According to rev-vdW-DF2, the band of the antisymmetric C-H stretch of CH3 bonded to N (the highest in wavenumber of 3 such; 3 modes per cell) at the reacting site after the step Hf-O-H* + SiH(NMe2)3 → Hf-O-SiH(NMe2)2* + HNMe2 (earlier: HfCl4 binds at O-H and loses Cl as HCl, then H2O replaces the grafted group's Cl with OH, releasing HCl (three times)) on alpha-cristobalite SiO2 (101) surface carrying 4.9 × 10¹⁴ single silanols/cm² (1.6 nm² surface cell) (remark: such values missed their lab check in r2SCAN+rVV10; the product may have lower forms) has an intensity-weighted band centre (harmonic) of 3032 cm^-1.

At the r2SCAN+rVV10 level, the band of the Si-H stretch of SiH bonded to B, C and two Si (one mode per cell) at the reacting site after the step BH3(g) → BH2* + H* (at the two atoms of one dimer (bare Si and bare C)) on (2×1) reconstruction of clean Si(001) (2.4 nm² surface cell) (remark: the product may have lower forms) shows a harmonic frequency of 2098 cm^-1, a Morse-corrected vibrational frequency of 2018 cm^-1 and a harmonic frequency with H replaced by D of 1508 cm^-1.

According to PBEsol, the band of the rock of CH3 bonded to C (mixed with the twist of CH2 bonded to C and Si; one mode per cell) at the reacting site after the step N-H* + Si(nPr)(OMe)3 → N-Si(nPr)(OMe)2* + MeOH on β-phase Si3N4 (0001) surface with areal densities of 6.0 NH2/nm² and 6.0 NH/nm² (1.5 nm² surface cell) (remark: such values missed their lab check in r2SCAN+rVV10; the product may have lower forms) has a harmonic frequency of 1182 cm^-1.

At the rev-vdW-DF2 level, the band of the Hf-O stretch of O bonded to Ga and Hf (mixed with the Ga-O stretch of O bonded to Ga and Hf; one mode per cell) at the reacting site after the step HfCl4 → HfCl3* + Cl* on clean β-Ga2O3(010) surface (1.4 nm² surface cell) (remark: such values missed their lab check in r2SCAN+rVV10; other bonds also changed, which the equation doesn't show; the product may have lower forms) shows a harmonic frequency of 882 cm^-1.

According to rev-vdW-DF2, the band of the bend of OH bonded to two Hf (the 2nd highest in wavenumber of 3 such; one mode per cell) at the reacting site before the step O-H* + O-HfCl3* → (O)2HfCl2* + HCl (earlier: HfCl4 binds at O-H and loses Cl as HCl) on hydroxylated monoclinic HfO2(-111) with terminal and bridging OH densities of 2.3 and 2.3 nm⁻² respectively (1.3 nm² surface cell) (remark: such values missed their lab check in r2SCAN+rVV10) has a harmonic frequency of 936 cm^-1.

At the r2SCAN level, C on Ge's site next to interstitial O in diamond-cubic Ge [Fd-3m] (at the measured lattice, charge 0, Cs symmetry, local vibrational mode: the highest of 5, an asymmetric Ge-O-Ge stretch) shows a harmonic vibrational frequency of 862 cm^-1, a harmonic vibrational frequency (64-site supercell, single k-point) of 874 cm^-1 and a harmonic LVM frequency with the defect's ¹⁶O replaced by ¹⁸O of 818 cm^-1.

At the r2SCAN+rVV10 level, the band of the bend of OH bonded to Ga and In (the highest in wavenumber of 3 such; one mode per cell) at the reacting site after the step O-H* + AlMe3 → O-AlMe2* + CH4 on a-InGaZnO4 with 6.9 surface OH sites per nm² (1.2 nm² surface cell) (remark: such values missed their lab check in r2SCAN+rVV10; one small patch, and a learned potential made the glass; the product may have lower forms) shows a harmonic frequency of 1034 cm^-1 and a harmonic frequency with H replaced by D of 766 cm^-1.

According to r2SCAN+rVV10, the band of the rock of CH3 bonded to C (mixed with the wag of CH2 bonded to C and Zn; the 2nd highest in wavenumber of 4 such; one mode per cell) at the reacting site after the step ZnEt2 → ZnEt* + Et* on clean (0001) surface of ruthenium (1.0 nm² surface cell) (remark: such values missed their lab check in r2SCAN+rVV10; the product may have lower forms) has a harmonic frequency of 1144 cm^-1 and a harmonic frequency with H replaced by D of 945 cm^-1.